* amorphous SiO2 surface bearing 4.1 OH groups per nm², reaction O-H* + RuCpEt(CO)2 → O-RuEt(CO)2* + CpH (RuCpEt(CO)2 = dicarbonyl(cyclopentadienyl)(ethyl)ruthenium) at a full inhibitor layer of (dimethylamino)trimethylsilane (bound by SiMe3(NMe2) + H* → SiC3H9* + C2H7N; 2.8 per nm²), lateral cell area: 1.45 nm²: r2SCAN+rVV10 (remark: an unconfirmed saddle; one patch of a glass that a learned potential made; the slab has a lower form) reacting H-C distance at the transition state 1.09 Å, reacting Ru-O distance at the transition state 2.38 Å, reacting O-H distance at the transition state 2.31 Å, d(Ru–C)_TS, shortest of 5 reacting pairs 2.49 Å, longest reacting Ru–C bond distance in the transition-state structure, of 5 3.13 Å